Calculated properties

Crystal, Space group, Case, Theory, Remark, Electron effective mass [m0]
GaAl2BAs4, Cm, "+2.4% uniaxial strain along [100], other dimensions held", DFT (r2SCAN), -, 0.17
Ge3Si3N8, No. 9, "+1.5% (001) biaxial strain, out-of-plane dimension fixed", DFT (PBE), -, 0.35
PbZrO3, No. 87, at the lattice parameters of PbTiO3, DFT (r2SCAN), -, 0.35
Cs2PbO3, No. 63, "+3% (001) biaxial strain, out-of-plane dimension fixed", DFT (PBEsol), -, 0.43
SnCd3Hf4O12, No. 204, -, DFT (PBEsol), doubtful, 1.26
Au2BiSbSe4, Cc, -, DFT (PBE), -, 0.36
Ba2SnGeF12, C2/m, -, DFT (PBEsol), -, 0.67
Cd2ZnF6, No. 164, -, rSCAN, -, 0.40
Cd2ZnCl6, C2/m, -, optB86b-vdW, -, 0.37
HfGe2SiO8, No. 6, -, DFT (r2SCAN), -, 0.47
Pb2ZrSnO6, No. 99, -, DFT (r2SCAN), -, 0.34
ZrPtS4, No. 12, "+1.6% strain along [001], no Poisson relaxation", rVV10, -, 0.39